Task: estimate the LAK on r2SCAN geometries result for a Zn atom (bonded to 4 O at 1.89 to 2.03 Å) in amorphous Ga-Zn oxide (Ga:Zn = 1:5) (defect-free, quenched sample 3) (remark: such values missed their lab check; a learned potential made the glass; the sign means little, as η is near 1).
Answer: electric quadrupole interaction constant C_Q(⁶⁷Zn) 15.6 MHz